SNF [P-421c], at 3 GPa by r2SCANh -> lowest photon energy hν with α ≥ 10 μm⁻¹ 5.304 eV, reflectance (589 nm) 10.46 %, refractive index at 589 nm 1.956, k at 589 nm 0.000, refractive index at 193 nm 2.148, k at 193 nm 0.939
PbHfS3 [R-3] by HSE06 -> calculated minimum direct band gap 2.505 eV, median optical transition energy E_med 5.028 eV
Sc5PSe4 [I4/m] by SG4 -> cell volume per atom 19.3 Å^3/atom
PtSn4 [Ccce], +0.5% uniaxial strain along [100] by r²SCAN -> DOS within ~0.2 eV of E_F 0.280 states/eV per atom, strain energy E_s 0.234 meV per atom, σ (uniaxial, tension positive) 0.554 GPa
GeSeO [P31] by LDA -> directionally averaged hole effective mass (harmonic mean) 0.908 m0
SrAg2GeS2Se2 [P1], -1% biaxial strain in the (010) plane by PBEsol -> cell volume per atom 23.1 Å^3/atom
Zn2BiSbO6 [R-3] by r²SCAN -> unit-cell parameter a 5.331 Å, lattice parameter c 16.04 Å, volumetric mass density 7.035 g/cm³, mean distance to the closest neighbouring atom 2.020 Å
Na2BrI [Imma] by HSE06 -> formation energy from the elements -1.59 eV/atom